Simulation summary

Crystal, Space group, Functional, States at the Fermi level [per eV per atom]
Rh2CrAl, "P4/mmm, no. 123", r²SCAN, 0.51